Computed values

[r²SCAN+rVV10] Sn (100)/TaN (11−20) (ε-TaN structure) stack: interfacial work of separation = 1.02 J m⁻², work of adhesion (capped at twice the metal surface energy) = 1.02 J m⁻², interface spacing = 2.33 Å
[r²SCAN+rVV10] h-YInO3 (10-10) on top of hexagonal GdInO3 (10-10): interfacial work of separation = 2.87 J m⁻², smallest cross-interface atomic separation = 2.12 Å, interfacial dipole energy = 0.06 eV
[r²SCAN+rVV10] Fm-3m Cs2PbCl6(100) on Fm-3m HoN(100): interfacial work of separation = 0.31 J m⁻², smallest cross-interface atomic separation = 2.97 Å, interfacial dipole energy = 1.16 eV
[r²SCAN+rVV10] monoclinic LuNbO4 (010) on top of orthorhombic BiVO4 (010): interfacial work of separation = 1.59 J m⁻², smallest cross-interface atomic separation = 2.38 Å, interfacial dipole energy = 0.20 eV